Simulation summary

| Crystal | Case | Functional | Remark | Gallium-71 quadrupolar coupling C_Q [MHz] |
|---|---|---|---|---|
| amorphous InGaZnO4 | Ga atom (bonded to 4 O; 2.61 Å from the defect) at interstitial H (charge +1; as a hydroxyl; nearest metals Zn at 2.3 Å, In at 2.5 Å, Zn at 2.6 Å, Ga at 2.6 Å and Zn at 2.8 Å) | HSE06 on r²SCAN geometries | such values missed their lab check; a learned potential made the glass | 19.1 |